[vdW-DF-cx] Ge₂BiGaTe₅ (space group R3m, No. 160), neutral Biᵢ center, 36 atoms/cell: average DOS within approximately ±0.4 eV of the Fermi level = 0.330 states/eV per atom
[DFT-PBEsol] TaFe₄In (space group F-43m, No. 216), neutral Nᵢ center, vs. pure elements, 24 atoms/cell: energy of formation = 0.40 eV
[DFT-r2SCAN] LuPo (110) surface (space group Fm-3m, No. 225), 13.0 Å thick: average DOS within approximately ±0.2 eV of the Fermi level = 0.753 states/eV per atom
[DFT-r2SCAN] Ba₃Ti₂S₇ (space group I4/mmm, No. 139), neutral V_{Ti} center, 24 atoms/cell: average outward relaxation of the first-neighbor shell around the defect = 0.045 Å, largest displacement of a host atom = 0.140 Å
[EAM (force field)] face-centered cubic Ag (311) surface, 8.6 Å thick: E_surf = 0.76 J/m^2; vs measured: Ag (Fm-3m): mean surface energy 1.14 J/m²
[DFT-r2SCAN] Co₂CuAg₄Al (space group P4mm, No. 99): total magnetic moment per atom = 0.36 Bohr magnetons per atom
[DFT-r2SCAN] CaAgAuSiS4 (space group C2): photon energy at which the absorption coefficient reaches 10 μm⁻¹ = 3.072 eV, reflectance (589 nm) = 21.23 %, n(589 nm) = 2.709, absorption index k at 589 nm = 0.028, n(193 nm) = 2.229, absorption index k at 193 nm = 1.658
[optB86b-vdW] ordered Sr₀.₅Ca₀.₅IrSi (space group P4mm, No. 99), neutral V_{Sr} center, 24 atoms/cell: average DOS within approximately ±0.4 eV of the Fermi level = 0.488 states/eV per atom
[DFT-r2SCAN] ordered AlAs₀.₅Sb₀.₅ (space group R-3m, No. 166): average DOS within approximately ±0.4 eV of the Fermi level = 0.318 states/eV per atom
[r²SCAN+SOC] SnGe9 (space group I-4m2), Si substituting for Sn, 1 in 5: average DOS within approximately ±0.4 eV of the Fermi level = 0.024 states/eV per atom
[DFT-PBEsol] La₂YIn₃Te₆ (space group C2/m, No. 12): formation enthalpy = -0.98 eV atom⁻¹
[PET-MAD-S 1.6 (machine-learned potential)] Sr₂Ga₆Al₇Si (space group P1, No. 1), mid pair: defect pairing energy (negative when pairing is favourable) = -0.127 eV